Calculated properties

## In2Te5 (C2/m)
r²SCAN+rVV10 results
hole density-of-states effective mass: 1.3 mₑ
N_v at 300 K: 3.5e+19 cm^-3
energy separation between the two highest valence bands: 0.21 eV

## In2Se5 (C2/c)
r²SCAN+rVV10 results
hole density-of-states effective mass: 1.9 mₑ
N_v at 300 K: 6.4e+19 cm^-3
energy separation between the two highest valence bands: 0.00 eV

## GdSI (Pmmn)
r²SCAN+rVV10 results
hole density-of-states effective mass: 1.9 mₑ
N_v at 300 K: 6.5e+19 cm^-3
separation of the two highest valence bands in the VBM spin channel: 0.00 eV

## NH4BAsO4F (Cc)
r²SCAN+rVV10 results
hole density-of-states effective mass: 19 mₑ
N_v at 300 K: 2e+21 cm^-3
energy separation between the two highest valence bands: 0.00 eV

## In2ZrI4Cl2 (C2/m)
r²SCAN+rVV10 results
hole density-of-states effective mass: 3.2 mₑ
N_v at 300 K: 1.5e+20 cm^-3
energy separation between the two highest valence bands: 0.15 eV

## IrBrCl2 (C2/m)
r²SCAN+rVV10 results
hole density-of-states effective mass: 1.6 mₑ
N_v at 300 K: 5.1e+19 cm^-3
energy separation between the two highest valence bands: 0.26 eV

## NaSbBr4 (C2/c)
r²SCAN+rVV10 results
hole density-of-states effective mass: 3.2 mₑ
N_v at 300 K: 1.4e+20 cm^-3
energy separation between the two highest valence bands: 0.06 eV

## Ag2OsCl4F2 (C2/m)
r²SCAN+rVV10 results
hole density-of-states effective mass: 8.3 mₑ
N_v at 300 K: 6e+20 cm^-3
separation of the two highest valence bands in the VBM spin channel: 0.11 eV

## HfSnS4 (P2/m)
r²SCAN+rVV10 results
hole density-of-states effective mass: 3.1 mₑ
N_v at 300 K: 1.4e+20 cm^-3
energy separation between the two highest valence bands: 0.14 eV

## CdGe2Br6 (C2/m)
r²SCAN+rVV10 results
hole density-of-states effective mass: 3.8 mₑ
N_v at 300 K: 1.9e+20 cm^-3
energy separation between the two highest valence bands: 0.01 eV

## orthorhombic SiP
r²SCAN+rVV10 results
hole density-of-states effective mass: 1.6 mₑ
N_v at 300 K: 5e+19 cm^-3
energy separation between the two highest valence bands: 0.24 eV

## FeC6N2H4Br2 (Pmc21)
r²SCAN+rVV10 results
hole density-of-states effective mass: 13 mₑ
N_v at 300 K: 1.2e+21 cm^-3
separation of the two highest valence bands in the VBM spin channel: 0.00 eV

## PdTeO3 (P21/m)
r²SCAN+rVV10 results
hole density-of-states effective mass: 2.0 mₑ
N_v at 300 K: 7.1e+19 cm^-3
energy separation between the two highest valence bands: 0.63 eV

## AgH3F6 (P-1)
r²SCAN+rVV10 results
hole density-of-states effective mass: 5.8 mₑ
N_v at 300 K: 3.5e+20 cm^-3
energy separation between the two highest valence bands: 0.30 eV

## C14H24N6Rb2 (P-1)
r²SCAN+rVV10 results
hole density-of-states effective mass: 3.8 mₑ
N_v at 300 K: 1.9e+20 cm^-3
energy separation between the two highest valence bands: 2.86 eV

## C12H10Cd2N16 (P-1)
r²SCAN+rVV10 results
hole density-of-states effective mass: 7.5 mₑ
N_v at 300 K: 5.2e+20 cm^-3
energy separation between the two highest valence bands: 0.10 eV